At the DFT (PBEsol) level, Sc4Pd2AgIn [R-3m] (-0.5% biaxial strain in the (11-20) plane) shows an average DOS within approximately ±0.2 eV of the Fermi level of 0.726 states/eV per atom, an E$_{strain}$ of 0.492 meV per atom and an average in-plane stress (σ$_{xx}$ + σ$_{yy}$)/2 (tensile > 0) of -0.765 GPa.
According to r2SCAN+SOC, cobalt oxide (Co$_2$O) [#58] has a net magnetic moment μ of 1.37 μB per atom.
At the MS1 level, lithium iron iodide (LiFeI$_4$) [#10] (ferromagnetic (001) sheets with alternating magnetization) (remark: doubtful: a label or description may not fit the structure that was computed) shows a net magnetic moment μ of 0.00 μB per atom.
At the SevenNet-0 (machine-learned potential) level, ordered MgS$_{0.8}$Te$_{0.2}$ [#82] shows a C$_{44}$ of 24.93 GPa, a Poisson's ratio (Voigt–Reuss–Hill average) of 0.332, a polycrystalline longitudinal elastic wave velocity v$_l$ of 5.280 km s⁻¹, a polycrystalline transverse sound velocity of 2.651 km s⁻¹ and a Debye temperature from elastic wave velocities of 303.0 K.
At the BEEF-vdW level, HfMnCoSn [F-43m] (remark: without LO-TO splitting) shows a highest phonon wavenumber at q = 0 (without LO–TO splitting) of 240 cm^-1.
According to hybrid DFT (HSE06), Ag3C6CsK2 [C2/m] (in the RbK2Ag3C6 lattice) (remark: doubtful) has an electron effective mass m* of 0.52 m_e.
At the DFT (PBEsol) level, Ag2GeSiTe4 [Ama2] shows a computed band-gap energy of 0.00 eV.
At the DFT (r2SCAN) level, InGa3P2Sb2 [Cmm2] (+3% uniaxial strain along [100]) shows a longest Sb–neighbour distance in the first coordination sphere of 2.756 angstrom and an average transverse strain of -0.699 %.
At the DFT (PBEsol) level, sodium scandium sulfide (NaScS$_2$) [#166] (uniaxial strain ∥ [11$\bar{2}$0]: -3%) shows a computed band-gap energy of 1.31 eV.
According to DFT (r2SCAN), Ba7Sc3N2 [I4/mmm] has a cell volume per atom of 40.6 Å3/atom.
At the MGGAC level, cesium rubidium copper fluoride (Cs$_2$RbCuF$_6$) [#225] shows a computed band-gap energy of 2.41 eV.
According to DFT (r2SCAN), tantalum chromium germanide (TaCr$_6$Ge$_6$) [#191] has an average DOS within approximately ±0.4 eV of the Fermi level of 0.810 states/eV per atom.